- C on Si's site with added H near the interface of SiO2 on 4H-SiC(11-20), 0.9 Å into the 4H-SiC from interface 1: TASK (remark: one site in one model; shallow levels aren't counted) thermodynamically stable charge state with EF at the 4H-SiC valence band maximum 1 e, most stable charge state when EF lies at the CBM of 4H-SiC -1 e